First-principles data

HgF2 [Fm-3m], (110) surface, 9.8 Å film / BEEF-vdW / ionisation energy: 7.6 eV